Calculated properties

We ran r²SCAN on a (0001) slab of α-Ti$_{2}$O$_{3}$ (4.7-Å-thick slab) and found that its density of states within about 0.2 eV of the Fermi level is 0.666 states/eV per atom.

We ran r²SCAN on a (100) slab of MnFe$_{6}$ (No. 12) (8.7-Å-thick slab) and found that its density of states within about 0.2 eV of the Fermi level is 0.815 states/eV per atom, its spin polarisation near the Fermi level is -5.07 % and its largest spin moment on one atom is 2.939 μB.